First-principles data

tetragonal Sn2V5Nb (space group #115); GGA-PBEsol; density of electronic states g(E) within roughly 0.2 eV on either side of the Fermi level: 1.291 states/eV per atom; C11: 278.0 GPa; C12: 121.5 GPa; C13: 121.4 GPa; C33: 287.1 GPa; C44: 0.13 GPa